At the r2SCAN+rVV10 level, Ruddlesden-Popper Sr$_5$Ti$_4$O$_{13}$ with Sr-site Pb substitution (x = 1/2 per formula unit) (P1 symmetry, relaxed to zero stress) (remark: not checked against measurements) shows an ECN of Pb of 7.1, a max. Pb displacement from ideal site of 0.19 angstrom, a mean bond distance around Ti of 1.951 angstrom, a d$_{min}$ of Ti bonds of 1.873 angstrom, an ECN of Ti of 6 and a max. Ti displacement from ideal site of 0.05 angstrom.